When cubic MgFeIr2 in Fm-3m, #225 is calculated with DFT-r2SCAN, the G is 109 GPa, the E is 278 GPa, the Poisson ratio is 0.28, the density ρ is 13.8 g/cm3, the K is 211 GPa and the A^U is 0.40.